DFT results

[DFT-PBE] ScFeTe₃ in Pm3̄m, No. 221: density of electronic states g(E) within roughly 0.2 eV on either side of the Fermi level = 1.530 states/eV per atom, degree of spin polarisation around EF = -51.59 %, largest on-site spin moment = 2.132 μ_B
[DFT (LDA)] Y2ScAlN4 in R-3m: formation energy = -1.84 eV atom⁻¹